DFT results

[GGA-PBEsol] tetragonal TaW₅Mo₂ intermetallic (space group I4/mmm): density of states within about 0.2 eV of the Fermi level = 0.455 states/eV per atom